Computed values

According to r2SCAN+rVV10, Mg$_{2}$MnTe$_{3}$ (space group Cc) (temperature: 300 K) has a wavenumber below which vibrational modes carry 50% of the heat current of 30 1/cm and a wavenumber below which vibrational modes carry 90% of the heat current of 63 1/cm. According to r2SCAN+U, CoF$_{4}$Sr (space group I4/mcm) (remark: has imaginary modes) has a most negative phonon frequency of -76 1/cm, a maximum phonon frequency of 511 1/cm and a highest long-wavelength LO phonon frequency ω$_{LO}$ of 511 1/cm. At the r2SCAN level, GaNi$_{2}$SbTi$_{2}$ (space group I$\bar{4}$2d) (temperature: 300 K) shows a wavenumber below which modes carry 50% of the heat in a polycrystal with 100 nm grains of 91 1/cm and a wavenumber below which modes carry 90% of the heat in a polycrystal with 100 nm grains of 162 1/cm. According to r2SCAN+SOC, AuInO2 (space group R-3m) (remark: The undoped crystal's own electrons and holes change the coefficient by 10 μV/K or more up to 10¹⁸ per cm³ at 300 K, up to 10²⁰ at 600 K and up to 10²⁰ at 900 K, and the second set's often at heavier doping and lower temperature too. Those values hang on the gap, and on giving electrons and holes the same relaxation time. r2SCAN usually makes a gap too narrow. HSE06 gives these bands a gap of 0.95 eV) has an intrinsic carrier density at room temperature of 6.7e+17 per cm³, an intrinsic carrier density at 600 K of 1.4e+19 per cm³ and an intrinsic carrier density at 900 K of 4.9e+19 per cm³.